Simulation summary

Compound & Space group & Theory & D(E) averaged from about 0.4 eV below to about 0.4 eV above E$_F$ [states/eV per atom] \\
\hline
Ti$_3$Sb & Cmcm, #63 & DFT-LDA & 1.159 \\